Computed values

Task: estimate the HSE06 hybrid DFT result for ScAl3Ir2CoNi (Cm, No. 8) (remark: doubtful: it includes the strain energy of another functional's geometry).
Answer: formation energy referenced to the R-3m phases of Sc4Ir2CoNi and Al4Ir2CoNi 9.633 meV/atom